Simulation summary

compound  symmetry  system  method  binding energy Eb of the lowest-energy direct exciton [eV]  lowest dipole-allowed exciton energy [eV]  refractive index n at 589 nm with electron-hole interaction
ilmenite-type NaNbO3  R-3  -1% biaxial strain in the (0001) plane  HSE06+BSE  1.275  4.606  2.116